DFT results

InGaZnO4 (amorphous, quench rate = 270 K/ps), In atom (bonded to 5 O; 3.98 Å from the defect) at interstitial H (charge -1; as a hydroxyl; nearest metals Zn at 2.5 Å, In at 2.5 Å, In at 2.7 Å, Zn at 2.7 Å and Zn at 2.8 Å) | r2SCAN meta-GGA (remark: such values missed their lab check, which had only other elements; a learned potential made the glass; the structure isn't a minimum in HSE06; it may ionize in a larger cell; metals trap two of the electrons, and in HSE06 such forms are almost never as stable as charge +1; includes a lasting rearrangement of the glass) | C_Q (e²qQ/h) of ¹¹⁵In: -121 MHz | EFG asymmetry parameter η: 0.47